DFT results

According to rev-vdW-DF2//PBE0-D3(BJ), the gas-phase reaction CH3CH(CH3)NH2 → CH3CHNH2 + CH3 has a reaction enthalpy at 298 K of 330.9 kJ/mol. According to a collision-limit estimate on ωB97M-V//PBE0-D3(BJ), the gas-phase reaction B(SiH3)3 → B(SiH3)2 + SiH3 (remark: not checked against measurements) has a log10 of an upper bound on the high-pressure rate constant in s⁻¹ (200 °C) of -19.9, a log10 of an upper bound on the high-pressure rate constant in s⁻¹ (300 °C) of -13.3 and a log10 of an upper bound on the high-pressure rate constant in s⁻¹ (400 °C) of -8.7. According to LDA on r2SCAN+rVV10 geometries, a free-standing (001) slab of polar orthorhombic (Pca21) Hf0.5Zr0.5O2 with 6 cation layers ((1×2) slab polarized along c, alternating planes of hafnium and zirconium, 1 O²⁻ per 53 Å² cell taken from the negative face and placed on the positive face) (remark: not checked against measurements; it may have no barrier to the lower form; rough, as the bare film leaves this phase; only metastable) has an energy change from the bare film (per pair of charges put on the faces, negative if favorable) of 1.486 eV. At the LAK on r2SCAN geometries level, an O atom (bonded to 1 In and 2 Ga; 3.30 Å from the defect) at an O vacancy (charge +2; the missing O was bonded to 4 Ga; nearest metals Ga at 2.1 Å, Ga at 2.1 Å, Ga at 2.1 Å, Ga at 2.2 Å and Ga at 3.3 Å) in amorphous InGaO_x (In/Ga = 1/2) (remark: such values missed their lab check; a learned potential made the glass) shows a quadrupole coupling C_Q of ¹⁷O of 5.45 MHz. According to ωB97X-D3(BJ), gaseous SnOF2⁺ (doublet, cation of: difluorooxotin) has a harmonic wavenumber (mode 1 of 6 in ascending order) of 126 cm-1, a harmonic wavenumber (mode 2 of 6 in ascending order) of 153 cm-1, a harmonic wavenumber (mode 3 of 6 in ascending order) of 154 cm-1, a harmonic wavenumber (mode 4 of 6 in ascending order) of 671 cm-1, a harmonic wavenumber (mode 5 of 6 in ascending order) of 744 cm-1 and a harmonic wavenumber (mode 6 of 6 in ascending order) of 755 cm-1. At the PBEsol ΔSCF on r2SCAN+rVV10 geometries level, an Al atom (in C2H6Al; bonded to 2 C, and to 2 O of the surface) of reacted AlMe3 (split into C2H6Al (on Al and O) and CH3 (on Al)) on pristine am-Al2O3 surface (0.90 nm⁻² coverage) (remark: not checked against measurements; one small patch, and a learned potential made the glass; other products may be lower) shows a core-level Al 2p3/2 binding-energy shift (relative to Al bonded to 3 C in gaseous AlMe3) of 0.55 eV. According to DFT-PBEsol, ZrO2 in the tetragonal P42/nmc phase with 6.25% anion-site N substitution and compensating vacancies on 3.12% of the O sites (fully relaxed Zr32O58N4 supercell) (remark: not checked against measurements) has a calculated band gap (counting any defect levels) of 3.35 eV. According to r2SCAN+rVV10, AlH3(NEtMe2) adsorbed on α-cristobalite SiO2(101) with 4.9 single silanols per nm² (coverage 0.61 per nm², intact) has a deformation energy of the surface of 0.26 eV, a deformation energy of the adsorbate of 0.17 eV, an interaction energy of the deformed adsorbate and surface of -1.27 eV and a nonlocal dispersion term of the adsorption energy of -0.31 eV. According to transition-state theory on r2SCAN+rVV10 (no better than guessing on published processes), the initial uptake of trimethylgallium after the inhibitor aniline (100 Pa; a full layer wherever it stays) on bare Mo(110) versus amorphous SiO2 with 4.1 OH per nm² (precursor at 10 Pa) (remark: this method missed its lab check on sticking probabilities; first steps on ideal surfaces, not a film's selectivity; one patch of a glass that a learned potential made; the slab has a lower form; this approach missed its lab check on selectivity) has a log10 of the uptake rate on Mo(110) over that on SiO2 (150 °C) of -14.2, a log10 of the uptake rate on Mo(110) over that on SiO2 (250 °C) of -11.7 and a log10 of the uptake rate on Mo(110) over that on SiO2 (350 °C) of -9.8. At the rev-vdW-DF2 with HSE06 band edges level, a Mo dopant on a Ga site in CuAu-I GaAlAs2 (ordered alloy, chemical potentials referenced to the elemental phases) (remark: not checked against measurements) shows a formation energy with Fermi level in mid gap of 3.00 eV and a most stable charge with Fermi level in mid gap of 0.00 e. At the DFT (r2SCAN) level, an In atom (bonded to 6 O; 3.80 Å from the defect) at an O vacancy holding one H (charge +1; as H on metal; the missing O was bonded to 4 In; nearest metals In at 2.1 Å, In at 2.2 Å, In at 2.3 Å, In at 3.0 Å and Ga at 3.3 Å) in amorphous InGaO_x (In/Ga = 3/1) (remark: not checked against measurements; a learned potential made the glass; without the cell's charged background, about 0.2 eV higher per unit of positive charge; with the core hole its sign may differ) shows an initial-state In 1s binding-energy shift (relative to its element's mean in the defect-free film) of 0.39 eV and an initial-state In 1s binding-energy shift (relative to the same atom without the defect) of 0.20 eV. At the DD-r2SCAN level, a N dopant on a P site complexed with interstitial H in zinc-blende gallium phosphide (lowest-energy configuration for each charge state) (remark: not checked against measurements) shows a relaxation volume (charge -1, Fermi level at the valence band top) of -18.6 Å³, a relaxation volume (charge -1, Fermi level at the conduction band bottom) of -15.7 Å³, a slope of the formation energy with tensile biaxial strain in the (001) plane (charge -1, Fermi level at the valence band top, minimum over orientations) of 117 meV/%, a slope of the formation energy with tensile biaxial strain in the (001) plane (charge -1, Fermi level at the valence band top, maximum over orientations) of 128 meV/%, a slope of the formation energy with tensile strain under uniaxial stress along [110] (charge -1, Fermi level at the valence band top, minimum over orientations) of 52 meV/% and a slope of the formation energy with tensile strain under uniaxial stress along [110] (charge -1, Fermi level at the valence band top, maximum over orientations) of 73 meV/%.